1. Gd(SO₃)F [#11]: r²SCAN effective hole mass parallel to a 1.2 mₑ, hole effective mass perpendicular to the ab plane 8.3 mₑ, hole eff. mass (b direction) 23 mₑ